crystal & symmetry & case & theory & remark & result \\
\hline
MoCoNi2Si5 & Imm2, orthorhombic & - & SOGGA11 & - & near-Fermi-level density of states (DOS, window half-width ≈ 0.2 eV) 0.631 states/eV per atom \\
Zn2HgTe3 & P1, triclinic & -2.4% [001] uniaxial strain & DFT-r2SCAN & - & computed Eg 0.56 eV \\
Sc4Pd3In & R-3m, rhombohedral & - & OFR2 & - & formation energy -0.77 eV/atom \\
Mg2InSbN4 & Pmn21, orthorhombic & - & DFT-r2SCAN & - & computed Eg 1.54 eV \\
C10H8Br2Cl2N2Pd & P-1, triclinic & at 2 gigapascals & r2SCAN+D3(BJ) & doubtful & electron band mass 6.62 m_0 \\
MgCdCoAs2O8 & P1, triclinic & biaxial ε∥ = +0.8%, (001) plane & r2SCANh & - & max. atomic spin moment ms 2.734 μ_B \\
hexagonal triuranium octoxide & - & starting from the Amm2 structure & DFT-r2SCAN & doubtful: the cell's symmetry or starting geometry may have kept it from a lower structure & relative energy E_rel (reference: Cmmm structure) 0.90 meV atom⁻¹ \\
SnRhF6 & R-3, rhombohedral & - & DFT (LDA) & doubtful: it includes the strain energy of another functional's geometry & formation energy -2.03 eV/atom \\
CaNiSi2 & P63/mmc, hexagonal & under uniaxial strain of +2% in the [0001] direction, other dimensions fixed & DFT-PBEsol & - & near-Fermi-level density of states (DOS, window half-width ≈ 0.2 eV) 0.320 states/eV per atom; strain energy per atom 2.211 meV atom⁻¹; uniaxial stress (tension positive) 2.059 GPa \\
Sn4BiAs2 & P1, triclinic & - & DFT-PBEsol & - & theoretical density 6.617 g cm⁻³; nearest-neighbor distance averaged over all atoms 2.750 angstrom; length of lattice vector a 7.120 angstrom; unit-cell parameter b 7.293 angstrom; cell length c 8.426 angstrom; average of the 4 shortest interatomic distances from the Bi site 3.101 angstrom \\
Co4CdIn3 & P4/mmm, tetragonal & - & DFT-HSE06 & - & computed Eg 0.00 eV \\
MgAgZn2Te4 & Ama2, orthorhombic & - & PET-MAD-S 1.6 (machine-learned potential) & - & Hill shear modulus 12.87 GPa; VRH Young's modulus 35.06 GPa; ν_VRH 0.362; longitudinal sound speed in the polycrystalline material 3.355 km/s; isotropic aggregate VS 1.560 km/s; θD from elastic constants 167.7 K \\